DFT results

We ran HSE06+BSE on Li7O2Cl3 in I4/mmm, tetragonal (external pressure of 1.5 GPa) and found that its E_b (lowest direct exciton) is 0.794 eV, its lowest bright exciton energy is 6.122 eV and its n(589 nm) with excitonic effects is 1.855. When LaGe2TaO8 in I-4m2, tetragonal is calculated with HSE06+BSE (remark: doubtful), the E_b (lowest direct exciton) is 0.629 eV and the n(589 nm) with excitonic effects is 2.140. We ran HSE06+BSE on montroydite (HgO) in Pnma (+2.25% shear strain between [100] and [001]) and found that its E_b (lowest direct exciton) is 0.527 eV. When Li2InCl3 in Immm, orthorhombic is calculated with HSE06+BSE, the E_b (lowest direct exciton) is 0.592 eV, the lowest bright exciton energy is 3.322 eV and the n(589 nm) with excitonic effects is 2.220. We ran HSE06+BSE on YNbO4 in I41/amd (on the lattice of YVO4) and found that its E_b (lowest direct exciton) is 0.804 eV, its lowest bright exciton energy is 5.218 eV and its n(589 nm) with excitonic effects is 2.026. When GaVO4 in I-4 is calculated with HSE06+BSE, the E_b (lowest direct exciton) is 2.631 eV, the lowest bright exciton energy is 3.083 eV and the n(589 nm) with excitonic effects is 1.805. When RbCdYCl6 in P312 is calculated with HSE06+BSE, the E_b (lowest direct exciton) is 1.339 eV, the lowest bright exciton energy is 4.251 eV and the n(589 nm) with excitonic effects is 1.792. We ran HSE06+BSE on silicon(IV) oxide in C2, monoclinic (uniaxial [100] strain of +1.5%, laterally clamped) and found that its E_b (lowest direct exciton) is 1.608 eV and its n(589 nm) with excitonic effects is 1.491. When unstrained SiO2 (quartz, P3121) is measured, the refractive index is 1.544 (optical frequencies). When unstrained SiO2 (α-quartz, P3121) is measured, the exciton binding energy is 0.6 eV (single crystal, approximate, absorption edge minus first exciton peak).